α-quartz silicon dioxide, Mg–Mg complex (Mg_{Si}–Mg_{Si}), in the q = 0 charge state by r2SCAN (remark: such values missed their lab check) => initial-state O 1s core-level shift ΔE_B with respect to the perfect crystal for the atom at 2.0 Å from the defect centre -1.10 eV, O 1s binding energy shift from the defect-free crystal in the initial-state approximation, for one atom 2.1 Å from the defect centre (lower value of 2 site types at this distance) -1.01 eV, initial-state O 1s core-level shift (CLS, binding-energy scale) from pristine bulk for one atom in the shell 2.1 Å from the defect center, higher in value of the shell's 2 site classes 2.04 eV, O 1s binding energy shift from the defect-free crystal in the initial-state approximation, for one atom 2.5 Å from the defect centre (lower value of 2 site types at this distance) -2.36 eV, initial-state O 1s core-level shift (CLS, binding-energy scale) from pristine bulk for one atom in the shell 2.5 Å from the defect center, higher in value of the shell's 2 site classes 4.12 eV, initial-state O 1s core-level shift ΔE_B with respect to the perfect crystal for the atom at 2.7 Å from the defect centre -2.14 eV
HZO (HfZrO4) [#7], Ta substitutional on Hf, polar orthorhombic, layer-by-layer Hf/Zr ordering on (001), defect charge +1 by r2SCAN (remark: such values missed their lab check) => initial-state O 1s core-level shift ΔE_B with respect to the perfect crystal for the atom at 3.4 Å from the defect centre 0.14 eV
InGaZnO4 [P2/m], Hf on In's site next to Li on Zn's site, Ga and Zn ordered in rows, charge 0, on the In site with 6 O at 2.17 to 2.23 Å by r2SCAN (remark: such values missed their lab check) => initial-state O 1s core-level shift ΔE_B with respect to the perfect crystal for the atom at 3.2 Å from the defect centre -0.13 eV, initial-state O 1s core-level shift ΔE_B with respect to the perfect crystal for the atom at 3.6 Å from the defect centre -0.07 eV, initial-state O 1s core-level shift ΔE_B with respect to the perfect crystal for the atom at 3.8 Å from the defect centre -0.07 eV, initial-state O 1s core-level shift ΔE_B with respect to the perfect crystal for the atom at 4.2 Å from the defect centre 0.45 eV, initial-state O 1s core-level shift ΔE_B with respect to the perfect crystal for the atom at 4.3 Å from the defect centre 0.42 eV, initial-state O 1s core-level shift ΔE_B with respect to the perfect crystal for the atom at 5.9 Å from the defect centre 0.24 eV
sapphire (aluminum oxide), P substitutional on Al, in the q = +2 charge state by r2SCAN (remark: such values missed their lab check) => O 1s core-electron binding energy shift ΔCEBE referenced to defect-free bulk (initial-state model, mean of 3 atoms at a distance of 1.7 Å from the defect centre) 1.90 eV, O 1s core-electron binding energy shift ΔCEBE referenced to defect-free bulk (initial-state model, mean of 3 atoms at a distance of 1.8 Å from the defect centre) 1.90 eV, O 1s core-electron binding energy shift ΔCEBE referenced to defect-free bulk (initial-state model, mean of 3 atoms at a distance of 3.2 Å from the defect centre) 0.79 eV
monoclinic hafnia, Ni in an interstitial position, in the q = 0 charge state by r2SCAN (remark: such values missed their lab check) => initial-state O 1s core-level shift ΔE_B with respect to the perfect crystal for the atom at 3.0 Å from the defect centre 0.09 eV, initial-state O 1s core-level shift ΔE_B with respect to the perfect crystal for the atom at 3.2 Å from the defect centre 0.04 eV
bixbyite indium(III) oxide, As substitutional on In, defect charge +2, at the In position coordinated by 6 oxygen atoms at 2.18 Å by r2SCAN (remark: such values missed their lab check) => O 1s core-electron binding energy shift ΔCEBE referenced to defect-free bulk (initial-state model, mean of 6 atoms at a distance of 1.9 Å from the defect centre) 1.27 eV